Calculated properties

At the GGA-PBEsol level, Ca₃AsSb in Pm-3m (under uniaxial strain of -1.2% in the [110] direction) shows an E(ε) − E(0) of 0.764 meV per atom and a σ_uniaxial (tensile > 0) of -0.615 GPa.